Computed values

## ZrWO5 (I4mm), at a pressure of 5 GPa
LDA results
volume: 18.5 Å³/atom

## WAl (P-6m2)
EAM (force field) results
remark: doubtful: it relaxed to a cell whose proportions differ from the given one's by over 8%
volume: 17.4 Å³/atom

## InYAl2N4 (P-42m), +0.5% (110) biaxial strain
PET-OMAD-S (machine-learned potential) results
volume: 13.4 Å³/atom

## Hf2Ti2CN3 (R-3m)
PET-MAD-S 1.6 (machine-learned potential) results
volume: 10.8 Å³/atom